Simulation summary

1. silicon vacancy with 3 added hydrogen atoms near the interface of Si3N4 on silicon(001), 1.2 Å into the Si from interface 1: r²SCAN (remark: one site in one model; includes a wider rearrangement of the stack; its rebonding leaves an atom further out short of a bond; a nearby site is lower; a lower state of another sort isn't counted; its depth differs with its charge; not checked against measurements) binding energy (positive if bound) relative to 3 separate atoms of interstitial H 8.5 Å into the Si (Fermi level at the VBM of Si) 4.19 eV